Computed values

At the vdW-DF2 level, Mg2Y2Rh4SnSi3 (C2/m) (remark: doubtful: it includes the strain energy of another functional's geometry) shows an E_form of -0.63 eV/atom.
At the HSE06 level, CrTiCl5 (Immm) shows a maximum spin magnetic moment on a single atom of 3.611 μ_B.
At the MACE-MPA-0 (machine-learned potential) level, La2Ni4P3 (I-4m2) shows an atomic volume of 16.5 Å^3/atom.
At the BEEF-vdW level, Ca4As2HBr (R3m) (R3m site ordering, fraction of unlike pairs = 30%) (remark: doubtful: it includes the strain energy of another functional's geometry) shows an energy per atom referenced to the R-3m-ordered phase with 40% unlike pairs of 106.9 meV per atom.